DFT results

InGaZnO₄ (amorphous), In atom (neighbours O at 2.05, 2.10, 2.13, 2.18 and 2.28 Å; nearest metal Zn at 3.01 Å; 4.69 Å from the defect) at an O vacancy (charge +1; the missing O was bonded to 3 In and 1 Zn; nearest metals Zn at 1.8 Å, In at 2.2 Å, In at 2.4 Å, In at 2.5 Å and Zn at 3.0 Å)
functional: HSE06 on r2SCAN geometries
remark: a learned potential made the glass; this form is never the stable one in HSE06
local s spin magnetization inside the PAW sphere: 0.002 electrons
p component of the local spin magnetization in the PAW sphere: 0.001 electrons
d-orbital spin population in the atom's PAW sphere: 0.001 electrons

α-quartz silicon dioxide [#154], Sb on the Si site, global-minimum configuration found for each charge state
functional: HSE06
remark: not checked against measurements
V_rel (q = 0): 16.4 Å3